First-principles data

At the r²SCAN level, rhombohedral RbSr2AsI2 (R-3m, no. 166) shows a ΔEf of -1.69 eV/atom. At the r²SCAN+U level, Nb2VO5 (Pca21) shows a ΔEf of -2.74 eV/atom. At the r²SCAN level, cubic Ba4TiAs4 (P-43n, no. 218) shows a ΔEf of -1.36 eV/atom. At the r²SCAN+U+rVV10 level, HgMn2UO6 (R3) shows a ΔEf of -2.20 eV/atom. According to r²SCAN, monoclinic Ca2Gd2O5 (C2/m, no. 12) has a ΔEf of -3.43 eV/atom. According to r²SCAN, MgNiAl5 (P4/mmm) has a ΔEf of -0.19 eV/atom. According to r²SCAN, monoclinic Ta4Ge (P21/m, no. 11) has a ΔEf of -0.26 eV/atom. According to r²SCAN+rVV10, triclinic CrHfNSe2 (P-1, no. 2) has a ΔEf of -1.37 eV/atom. At the r²SCAN+rVV10 level, orthorhombic BaYAuSe3 (Cmcm, no. 63) shows a ΔEf of -1.75 eV/atom. Measurements on Cr2Se3 (γ) find a formation enthalpy of -246.7 kJ/mol (298 K). At the r²SCAN level, trigonal Cr2Se3 (P-31c, no. 163) shows a ΔEf of -0.84 eV/atom. At the r²SCAN+rVV10 level, Mn2Sc2Se5 (P-1) shows a ΔEf of -1.48 eV/atom. At the r²SCAN+rVV10 level, orthorhombic ordered Mg0.5Cd0.5S (Pna21, no. 33) shows a ΔEf of -1.22 eV/atom. At the r²SCAN level, rhombohedral ThVN3 (R3m, no. 160) shows a ΔEf of -1.44 eV/atom. According to r²SCAN+U, monoclinic TlFeO(CO3) (P21/c, no. 14) has a ΔEf of -1.44 eV/atom. At the r²SCAN level, tetragonal BaMg2Fe2Cu2P4 (I4mm, no. 107) shows a ΔEf of -0.60 eV/atom. According to r²SCAN+D4, rhombohedral BiGaSe2 (R-3m, no. 166) has a ΔEf of -0.34 eV/atom.